Computed values

| formula | space group | case | method | remark | result |
|---|---|---|---|---|---|
| CoF2(110) slab | - | top Co atom (originally bonded to 5 F), 1.25 nm² supercell | r2SCAN+rVV10 | - | Bader charge of the Co atom 1.52 e; length of the Co atom's shortest bond to the surface 1.97 Å |
| cubic SrTiO3 | Pm-3m | Co on Sr's site | r2SCAN | this charge state isn't settled | Bader charge of the Co atom (defect charge +2) 1.62 e; Bader charge of the Co atom (defect charge +1) 1.43 e |
| clean (100) surface of CoO | - | top Co atom (originally bonded to 5 O) carrying 1 Me2amd (the surface has 1 H on its O atoms; Me2amd = N,N'-dimethylacetamidinate), 1.42 nm² supercell | r2SCAN+rVV10 | a state may be metastable | Bader charge of the Co atom 1.29 e; total Bader charge of the ligands -0.59 e; outward displacement of the Co atom 0.14 Å; length of the Co atom's shortest bond to the surface 2.11 Å; number of the Co atom's remaining bonds to the surface 3 |
| ordered Hf0.5Zr0.5O2 | #65 | point defect Co_Hf | r2SCAN | - | Bader charge of the Co atom (defect charge +2) 1.80 e; Bader charge of the Co atom (defect charge +1) 1.79 e; Bader charge of the Co atom (defect charge 0) 1.72 e; Bader charge of the Co atom (defect charge -2) 1.42 e; Bader charge of the Co atom (defect charge -3) 1.00 e |
| stibnite (antimony trisulfide) | - | point defect Co_i | r2SCAN+rVV10 | this charge state isn't settled | Bader charge of the Co atom (defect charge +3) 0.70 e |